Calculated properties

the third transition state in the aqueous cleavage of the Si-H bond of Si(AsH2)(SiH3)(OH)-H (a cluster model of silicon with arsenic) by F⁻, 3 further explicit waters, etchant at 1 mol/L, associative path; at this point: H transfer; ωB97M-V/SMD//B3LYP-D4; IAO partial charge of the central Si 1.21 e; IAO partial charge of the leaving hydrogen atom -0.38 e
polar orthorhombic (Pca21) HfO₂ with Ba on 3.12% of the cation sites and compensating vacancies on 1.56% of the O sites, ε = -2% (biaxial), (001) film, Hf₃₁BaO₆₃ SQS supercell, uniform P reversal along the tetragonal-mediated path; r2SCAN+rVV10 (remark: not checked against measurements; the tetragonal structure is distorted); switching barrier Eb 101.9 meV per formula unit; energy difference between the reversed and initial states at fixed dopant positions 63.2 meV per formula unit; switched charge density along c divided by two (Ps) 53.8 μC/cm2
Me2O adsorbed on α-cristobalite SiO2(101) with 4.9 single silanols per nm², molecularly adsorbed at 0.61 per nm²; r2SCAN+rVV10; q_ads (Bader, net) 0.05 e; shift in the local vacuum level above the surface upon adsorption -0.45 eV
reaction [Ti(OH)₄(H₂O)₂] + Br⁻ + H⁺ ⇌ [TiBr(OH)₃(H₂O)₂] + H₂O in aqueous solution; PBE0-D3(BJ)/SMD//B3LYP-D4 with 12 explicit outer waters (remark: not checked against measurements, and ωB97M-V/SMD's mean absolute error on binding constants is 1.8 log units); decimal logarithm of the equilibrium constant K at 25 °C -2.0
monoclinic HfO₂, Cu interstitial (Cuᵢ), M_tot = 1 μ_B at q = 0, M_tot = 0 μ_B at q = -1; HSE06 (remark: one charge is never the lowest (negative U); such barriers missed their lab check, and real ones can be far lower); nonradiative electron capture barrier in the Marcus approximation, charge state 0 before capture 0.00 eV
Si(100)-(2×1):H, one H per surface dimer atom, reaction Si-H* + MoO2Cl2 → Si-Cl* + MoHO2Cl (ligand's swap with surface hydrogen), surface supercell of 1.18 nm²; transition-state theory on HSE06-D3(BJ)//r2SCAN+rVV10 with a ωB97M-V cluster correction (remark: not checked against measurements); log10 of the surface reaction rate constant in s⁻¹, starting from the adsorbed state, at 300 °C 3.1; log10 of the surface reaction rate constant in s⁻¹, starting from the adsorbed state, at 400 °C 4.4
the reaction Ru(dmpd)2(g) + 14 NH3(g) → Ru(s) + 14 HCN(g) + 25 H2(g), dmpd: 2,4-dimethylpentadienyl; CCSD(T) with measured sublimation enthalpies; change in enthalpy on reaction, ΔH, at 298 K 24.31 eV
Dy2O3 [Ia-3], interstitial Cl; r2SCAN with HSE06 band edges (remark: a lower state may be missing); most positive stable charge state 1 e
amorphous In-Zn-O with In:Zn = 1:1, In atom (bonded to 6 O at 2.05 to 2.60 Å), sample 1, generated by quenching, no defect introduced; r2SCAN with semicore states (remark: such values missed their lab check, which had only other elements; a learned potential made the glass; the sign means little, as η is near 1); ¹¹⁵In quadrupolar coupling constant C_Q 334 MHz
gas-phase dissociative ionization e⁻ + LaMe → La + CH3⁺ + 2 e⁻; ωB97M-V//ωB97X-D3(BJ) (remark: not checked against measurements; an atom's spin-orbit lowering may be too small); 0 K thermochemical threshold energy 12.40 eV
the gas-phase dissociative ionization e⁻ + V(NEtMe)2 → V(NEtMe)⁺ (rearranged) + NEtMe + 2 e⁻; r2SCAN-D4//ωB97X-D3(BJ) (remark: not checked against measurements); 0 K thermochemical threshold energy 8.90 eV
the reaction CH3OH* → CH2OH* + H* on Al-terminated Al3Ti(110); rev-vdW-DF2; length of the breaking C-H bond in the transition state 1.51 Å; magnitude of the imaginary frequency at the transition state in the rigid-slab approximation 1349 cm^-1; net adsorbate charge at the transition state from Bader analysis -0.86 e; ZPE difference between transition state and initial state -0.17 eV
pristine CoSi₂(111) terminated by a complete Si–Co–Si triple layer, surface Co atom (bonded to 7 Si, and to C of the adsorbate; 0.5 Å below the adsorbate-free surface's top heavy atom) beside reacted HCOOH (split into OH (on Si) and CHO (on Co and Si)), 0.91 nm⁻² coverage; PBEsol ΔSCF on r2SCAN+rVV10 geometries (remark: its lab check passed, but had no case like this; other products may be lower); ΔEB(Co 2p3/2) relative to the substrate line 0.39 eV
hafnium-doped wurtzite GaN (18.8% of the cation sites) with 6.25% compensating cation vacancies, σ = 0, single SQS configuration, Ga₃₆Hf₉N₄₈; HSE06 (remark: this method missed its lab check); theoretical bandgap (counting any defect levels) 2.07 eV
Hf₀.₅Zr₀.₅O₂, tetragonal, S.G. P42/nmc, 37.5% of cation sites occupied by Sn, σ = 0, single SQS configuration, Sn₁₂Hf₁₀Zr₁₀O₆₄; r2SCAN+rVV10; effective coordination number of O 3.0; mean bond length at O sites 2.099 Å
Ga substituting for Sn in free-standing monolayer 1T-SnSe₂; r2SCAN+rVV10 + SOC (remark: such values missed their lab check); (2+/+) double donor level above the valence band -0.17 eV; (2+/+) double donor level below the conduction band 1.25 eV; Fermi-level position of the +2/+1 charge-state transition, with the vacuum level as zero -6.47 eV; (+/−) transition level above the valence band 0.42 eV; (+/−) transition level below the conduction band 0.66 eV; Fermi-level position of the +1/-1 charge-state transition, with the vacuum level as zero -5.88 eV